First-principles data

According to PBEsol, the (111) surface plane of cubic PtAg₃ [Pm3̄m, cubic] (4.6 Å film) has a mean distance to the nearest neighbour of 2.759 Å, a distance between the film's outermost nuclei of 2.424 Å and a shortest distance between two atoms of 2.759 Å.
At the PBE+D3(BJ) level, rhombohedral CaAg [R3̄m, rhombohedral] shows a density of states within about 0.4 eV of the Fermi level of 0.682 states/eV per atom.
At the PBEsol level, orthorhombic SnSiO₄ [Pmn2₁, orthorhombic] shows a lattice constant a of 2.963 Å, a lattice constant b of 9.105 Å, a lattice constant c of 4.429 Å, a density of 5.859 g/cm³, a mean distance to the nearest neighbour of 1.861 Å and a shortest distance between two atoms of 1.770 Å.
According to r2SCAN+D3(BJ), a two-dimensional (2D) nanosheet of hexagonal SnSSe [P6₃mc, hexagonal] (2 layers) (remark: doubtful) has an electron affinity of 5.69 eV.